First-principles data

FePt2Mn (space group Cmmm)
functional: MACE-MPA-0 (machine-learned potential)
elastic modulus C$_{44}$: 115.8 GPa
ν$_{VRH}$: 0.327
speed of sound (longitudinal, polycrystalline): 4.589 km/s
polycrystalline transverse sound velocity: 2.329 km/s
Θ$_{D}$ (elastic): 319.8 K

InRuSc (space group P$\bar{6}$2m, No. 189)
functional: PET-MAD-S 1.6 (machine-learned potential)
elastic modulus C$_{44}$: 44.38 GPa
ν$_{VRH}$: 0.416

Au$_{3}$Pd$_{3}$Mg (space group P6$_{3}$/m, No. 176)
functional: PET-OMat-S (machine-learned potential)
elastic modulus C$_{44}$: 27.63 GPa
ν$_{VRH}$: 0.371
speed of sound (longitudinal, polycrystalline): 3.650 km/s
polycrystalline transverse sound velocity: 1.651 km/s
Θ$_{D}$ (elastic): 216.8 K

chalcopyrite CdSiSb$_{2}$
functional: DFT-PBEsol
elastic modulus C$_{44}$: 32.62 GPa
highest phonon frequency at q = 0 for the cell used in the calculation: 332.2 cm⁻¹
ν$_{VRH}$: 0.296
speed of sound (longitudinal, polycrystalline): 3.963 km/s
polycrystalline transverse sound velocity: 2.132 km/s
Θ$_{D}$ (elastic): 228.4 K

Y$_{8}$As$_{3}$Te$_{4}$S (space group R$\bar{3}$m, No. 166)
functional: PET-OMat-S (machine-learned potential)
elastic modulus C$_{44}$: 53.14 GPa
ν$_{VRH}$: 0.265

cadmium metastannate (space group R3c, No. 161)
functional: MACE-MPA-0 (machine-learned potential)
elastic modulus C$_{44}$: 66.46 GPa
ν$_{VRH}$: 0.302
speed of sound (longitudinal, polycrystalline): 5.722 km/s
polycrystalline transverse sound velocity: 3.045 km/s
Θ$_{D}$ (elastic): 432.6 K
experiment: CdSnO3 (perovskite structure, Pnma): longitudinal speed of sound 6.33 km/s (polycrystal), transverse speed of sound 3.38 km/s (polycrystal)

CsBrF (space group I4/mmm, No. 139)
functional: DFT (r2SCAN)
elastic modulus C$_{44}$: 4.81 GPa
ν$_{VRH}$: 0.327
speed of sound (longitudinal, polycrystalline): 2.721 km/s
polycrystalline transverse sound velocity: 1.379 km/s
Θ$_{D}$ (elastic): 146.7 K

Cu$_{3}$Co$_{2}$Zr$_{3}$ (space group P$\bar{6}$2m, No. 189)
functional: EAM (force field)
remark: doubtful: it relaxed to a cell whose proportions differ from the given one's by over 8%
elastic modulus C$_{44}$: 89.68 GPa
ν$_{VRH}$: 0.357
speed of sound (longitudinal, polycrystalline): 4.949 km/s
polycrystalline transverse sound velocity: 2.334 km/s
Θ$_{D}$ (elastic): 315.4 K

W5MoAl2 (space group P-4m2)
functional: EAM (force field)
elastic modulus C$_{44}$: 96.92 GPa
ν$_{VRH}$: 0.317
speed of sound (longitudinal, polycrystalline): 5.790 km/s
polycrystalline transverse sound velocity: 2.999 km/s
Θ$_{D}$ (elastic): 390.7 K

cadmium germanium phosphide chalcopyrite
functional: DFT-PBEsol
elastic modulus C$_{44}$: 49.74 GPa
ν$_{VRH}$: 0.286
speed of sound (longitudinal, polycrystalline): 5.191 km/s
polycrystalline transverse sound velocity: 2.840 km/s
Θ$_{D}$ (elastic): 335.6 K
experiment: Debye temperature 340 K (chalcopyrite, calorimetric, 0 K value, low-temperature specific heat)

In$_{4}$AuPd (space group P4/mmm, No. 123)
functional: PET-OMat-S (machine-learned potential)
elastic modulus C$_{44}$: 28.30 GPa
ν$_{VRH}$: 0.306
speed of sound (longitudinal, polycrystalline): 3.164 km/s
polycrystalline transverse sound velocity: 1.673 km/s
Θ$_{D}$ (elastic): 194.1 K

CoCu5Sn6 (space group R-3)
functional: PET-OMat-S (machine-learned potential)
elastic modulus C$_{44}$: 42.63 GPa
ν$_{VRH}$: 0.337
speed of sound (longitudinal, polycrystalline): 3.917 km/s
polycrystalline transverse sound velocity: 1.944 km/s
Θ$_{D}$ (elastic): 244.0 K

Pd$_{8}$Pt (space group I4/mmm, No. 139)
functional: PET-OMAD-S (machine-learned potential)
elastic modulus C$_{44}$: 68.25 GPa
ν$_{VRH}$: 0.411
speed of sound (longitudinal, polycrystalline): 4.486 km/s
polycrystalline transverse sound velocity: 1.743 km/s
Θ$_{D}$ (elastic): 240.9 K

Zn$_{5}$Cd$_{3}$Se$_{4}$Te$_{4}$ (space group R3m, No. 160)
functional: MACE-MPA-0+D3(BJ) (machine-learned potential)
elastic modulus C$_{44}$: 12.66 GPa
ν$_{VRH}$: 0.353

TlAgO$_{2}$ (space group R$\bar{3}$m, No. 166)
functional: SevenNet-l3i5 (machine-learned potential)
elastic modulus C$_{44}$: 8.32 GPa
ν$_{VRH}$: 0.403

CdZn4Te5 (space group I-4)
functional: bond-order (force field)
elastic modulus C$_{44}$: 25.51 GPa
ν$_{VRH}$: 0.322
speed of sound (longitudinal, polycrystalline): 3.671 km/s
polycrystalline transverse sound velocity: 1.880 km/s
Θ$_{D}$ (elastic): 205.0 K

V$_{2}$ZrCaO$_{8}$ (space group I$\bar{4}$m2, No. 119)
functional: BEEF-vdW
elastic modulus C$_{44}$: 41.28 GPa
ν$_{VRH}$: 0.324
speed of sound (longitudinal, polycrystalline): 7.103 km/s
polycrystalline transverse sound velocity: 3.627 km/s
Θ$_{D}$ (elastic): 513.3 K

ZnAu$_{3}$ (space group R$\bar{3}$m, No. 166)
functional: PET-MAD-S 1.6 (machine-learned potential)
elastic modulus C$_{44}$: 24.65 GPa
ν$_{VRH}$: 0.414

TiHf$_{2}$Si$_{2}$ (space group P4/mbm, No. 127)
functional: SevenNet-0 (machine-learned potential)
elastic modulus C$_{44}$: 69.92 GPa
ν$_{VRH}$: 0.326
speed of sound (longitudinal, polycrystalline): 5.007 km/s
polycrystalline transverse sound velocity: 2.545 km/s
Θ$_{D}$ (elastic): 328.1 K

PtCoF$_{6}$ (space group P$\bar{3}$1c, No. 163)
functional: PET-OMat-S (machine-learned potential)
elastic modulus C$_{44}$: 39.53 GPa
ν$_{VRH}$: 0.255

BaZn2AsSb (space group P4/nmm)
functional: PET-OMAD-S (machine-learned potential)
elastic modulus C$_{44}$: 30.22 GPa
ν$_{VRH}$: 0.329
speed of sound (longitudinal, polycrystalline): 3.551 km/s
polycrystalline transverse sound velocity: 1.792 km/s
Θ$_{D}$ (elastic): 208.4 K

AlZnAsS (space group R3m, No. 160)
functional: PET-OMAD-S+D3(BJ) (machine-learned potential)
elastic modulus C$_{44}$: 30.25 GPa
ν$_{VRH}$: 0.301
speed of sound (longitudinal, polycrystalline): 5.463 km/s
polycrystalline transverse sound velocity: 2.915 km/s
Θ$_{D}$ (elastic): 354.4 K

NiCuTi$_{4}$ (space group P4/mmm, No. 123)
functional: EAM (force field)
remark: doubtful: it relaxed to a cell whose proportions differ from the given one's by over 8%
elastic modulus C$_{44}$: 78.98 GPa
ν$_{VRH}$: 0.353
speed of sound (longitudinal, polycrystalline): 5.413 km/s
polycrystalline transverse sound velocity: 2.577 km/s
Θ$_{D}$ (elastic): 345.9 K

VInMgCl$_{6}$ (space group P312, No. 149)
functional: PET-OMat-S (machine-learned potential)
elastic modulus C$_{44}$: 6.97 GPa
ν$_{VRH}$: 0.305
speed of sound (longitudinal, polycrystalline): 3.314 km/s
polycrystalline transverse sound velocity: 1.754 km/s
Θ$_{D}$ (elastic): 192.7 K

ordered Ga$_{0.2}$Al$_{0.8}$N (space group I$\bar{4}$, No. 82)
functional: PET-OMat-S+D3(BJ) (machine-learned potential)
elastic modulus C$_{44}$: 173.4 GPa
ν$_{VRH}$: 0.241
hardness (Vickers, empirical estimate): 18.40 GPa
speed of sound (longitudinal, polycrystalline): 9.618 km/s
polycrystalline transverse sound velocity: 5.616 km/s
Θ$_{D}$ (elastic): 843.0 K

Cu$_{3}$Ag$_{5}$Co$_{4}$ (space group P3m1, No. 156)
functional: EAM (force field)
elastic modulus C$_{44}$: 34.63 GPa
ν$_{VRH}$: 0.357

Sr$_{8}$BaAs$_{6}$ (space group R$\bar{3}$, No. 148)
functional: PET-OMAD-S (machine-learned potential)
elastic modulus C$_{44}$: 28.20 GPa
ν$_{VRH}$: 0.287

Zn$_{3}$HgS$_{3}$Te (space group P3m1, No. 156)
functional: Stillinger-Weber (force field)
elastic modulus C$_{44}$: 26.08 GPa
ν$_{VRH}$: 0.343
speed of sound (longitudinal, polycrystalline): 5.047 km/s
polycrystalline transverse sound velocity: 2.467 km/s
Θ$_{D}$ (elastic): 288.6 K

Al$_{5}$CuCo$_{2}$Ru$_{2}$ (space group P4/mmm, No. 123)
functional: SevenNet-l3i5 (machine-learned potential)
elastic modulus C$_{44}$: 65.69 GPa
ν$_{VRH}$: 0.337
speed of sound (longitudinal, polycrystalline): 6.011 km/s
polycrystalline transverse sound velocity: 2.981 km/s
Θ$_{D}$ (elastic): 426.1 K

ZnHg$_{3}$Se$_{2}$Te$_{2}$ (space group R3m, No. 160)
functional: DFT-PBEsol
elastic modulus C$_{44}$: 13.59 GPa
ν$_{VRH}$: 0.360
speed of sound (longitudinal, polycrystalline): 2.970 km/s
polycrystalline transverse sound velocity: 1.387 km/s
Θ$_{D}$ (elastic): 149.7 K

CoRh (space group P4mm, No. 99)
functional: PET-OMat-S (machine-learned potential)
elastic modulus C$_{44}$: 155.4 GPa
ν$_{VRH}$: 0.181
speed of sound (longitudinal, polycrystalline): 5.192 km/s
polycrystalline transverse sound velocity: 3.240 km/s
Θ$_{D}$ (elastic): 457.2 K

Ga$_{2}$CuAgSe$_{4}$ (space group I$\bar{4}$, No. 82)
functional: SevenNet-0 (machine-learned potential)
elastic modulus C$_{44}$: 22.62 GPa
ν$_{VRH}$: 0.357
speed of sound (longitudinal, polycrystalline): 3.716 km/s
polycrystalline transverse sound velocity: 1.750 km/s
Θ$_{D}$ (elastic): 202.8 K